First-principles data

Calculations on the (100) surface of FeAsO4 (Pmn21) (11.6 Å film) with HSE06 hybrid DFT (remark: not the ground state) yield an EA of 5.94 eV.
With TM, we obtain for PtGeTe (Pca2_1) (remark: doubtful: it includes the strain energy of another functional's geometry) a ΔHf of -0.46 eV per atom.
Calculations on a (010)-oriented surface of Ca3Ga2Ge4 (C2/m) (8.2 Å slab) with HISS (remark: doubtful: the cells may differ in a second way, such as a distortion that only some of them made, so their differences needn't come from the stated change) yield a DOS near EF (about ±0.2 eV) of 0.187 states/eV per atom.
With HSE06 hybrid DFT, we obtain for a (110)-oriented surface of Pb2CdSnTe4 (P4mm) (6.3 Å slab) (remark: doubtful: it includes the strain energy of another functional's geometry) a surface formation energy of 0.11 J m-2.
With optB86b-vdW, we obtain for Pt24HfIn15 (P-6m2) a DOS near EF (about ±0.4 eV) of 0.253 states/eV per atom.
Calculations on a (110)-oriented surface of NbCuAl (I4mm) (16.2 Å slab) with HSE06 hybrid DFT yield a theoretical VBM–CBM gap of 0.00 eV.
With HISS, we obtain for a sheet of LiTlCl4 (C2/m) (3 layers) an effective mass of electrons of 0.51 m_0.
Calculations on a (010)-oriented surface of K3Na2I5 (Immm) (6.8 Å slab) with HSE06 hybrid DFT yield an ionization potential of 6.49 eV.
Calculations on a (11-20)-oriented surface of BaCu (R-3m) (6.6 Å slab) with rev-vdW-DF2 (remark: doubtful: it includes the strain energy of another functional's geometry) yield a surface formation energy of 0.57 J m-2.
With r2SCAN meta-GGA, we obtain for a (101)-oriented surface of Ti4TaRu5 (P4/mmm) (12.0 Å slab) a surface formation energy of 3.03 J m-2.
With HSE06 hybrid DFT, we obtain for MnCoPt2Ni2 (P2/m) a DOS near EF (about ±0.2 eV) of 0.243 states/eV per atom, a spin polarization near EF of -22.21 % and a largest local spin magnetic moment μ_spin of 4.034 μ_B.
Calculations on a (001)-oriented surface of Ba2LaO3 (Immm) (11.5 Å slab) with BEEF-vdW yield a work function Φ of 2.71 eV.